- orthorhombic ordered Hf0.5Ti0.5WO4 [#35], +1.5% (001) biaxial strain: DFT-PBE density of states within about 0.4 eV of the Fermi level 0.412 states/eV per atom, energy relative to the unstrained cell 5.161 meV/atom, mean in-plane stress, positive in tension 5.126 GPa
- rutile (titania), -0.75% (001) biaxial strain: GFN1-xTB (tight binding) mean electron mass 1.13 electron masses [observed: unstrained TiO2 (anatase, I41/amd): electron mass = 1 m_e (single crystal)]